First-principles data

FeNa3Se3 (P21/c) by r2SCAN shifted to the HSE06 gap -> index of refraction along b at a wavelength of 589 nm 2.49, index of refraction at 589 nm for light polarized 25° from the c-axis 2.59, refractive index at 589 nm in a direction 55° from the a axis 2.61
Zr4C2Te (R-3m) by r2SCAN -> unscreened plasma energy of the conduction electrons 2.54 eV, minimum principal-axis bare plasma energy ħω_p,min 1.29 eV, energy of the lowest plasmon mode 18.31 eV, localized surface plasmon resonance quality factor −ε_1/ε_2 at 633 nm 0.01, total solar absorptance of an opaque surface 50 %, visible light transmittance of a 10 nm film 41 %
Pd2RhMgB (P4/mmm) by r2SCAN -> V_zz(Pd) 4.09 ×10²¹ V/m², Pd quadrupolar asymmetry parameter η_Q 0.47, absolute value of eQV_zz/h at the palladium nucleus 65.2 MHz, highest Pd NQR frequency 18.8 MHz, V_zz(B) -0.38 ×10²¹ V/m², B quadrupolar asymmetry parameter η_Q 0.00
GaPdHf2 (P4/mmm) by r2SCAN -> Hf 5d orbital occupancy per atom 3.0, normalized first moment of the occupied Hf 5d projected density of states about E_F -2.22 eV, Pd 4d orbital occupancy per atom 9.2, normalized first moment of the occupied Pd 4d projected density of states about E_F -3.76 eV, Ga 4s orbital occupancy per atom 1.1, normalized first moment of the occupied Ga 4s projected density of states about E_F -6.90 eV